When CrMo₂Nb₃C₄N₂ (C2/m) is calculated with DFT (PBEsol) (remark: not the ground state; doubtful), the density of states within about 0.4 eV of the Fermi level is 0.500 states/eV per atom and the energy of mixing from Nb3Mo2CrN6 and Nb3Mo2CrC6 in the C2/m structure is -18.84 meV/atom.

We ran AM05 on Al₃AgNi (R3m) and found that its density of states within about 0.4 eV of the Fermi level is 0.503 states/eV per atom.